Simulation summary

Compound; System; Functional; Remark; Transition level above valence band of amorphous In3GaZn2O8 (+5/0) [eV]; Transition level above valence band of amorphous In3GaZn2O8 (0/-1) [eV]
nitrogen substituting for oxygen near the interface of amorphous HfO2 on amorphous In3GaZn2O8; 0.5 Å deep in a-In3GaZn2O8, measured from interface 1; r2SCAN; "one site in one model; the glass itself may hold the carrier; includes a wider rearrangement of the stack; the same calculation in HSE06 missed its lab check"; 0.64; 1.00